Computed values

Compound & Symmetry & System & Theory & Energy of formation [eV] \\
\hline
Ti₄GaGe₇ & C2, No. 5 & neutral Ti vacancy defect (Vac_Ti) (next to 10 Ge), supercell size: 48 atoms, reference: pure elements & r²SCAN & 2.88 \\